Calculated properties

compound	system	theory	remark	O-O bond length [Å]	highest harmonic wavenumber of the defect's atoms, with the host held [cm-1]	mean Bader charge of that O [e]
an interstitial O2 molecule in amorphous InGaZnO4 of low density (4.75 g/cm³)	charge -1, as a superoxide ion, with O bonded to Zn at 1.97 Å, and O bonded to In at 2.51 Å	r2SCAN	a learned potential made the glass	1.330	1175	-0.39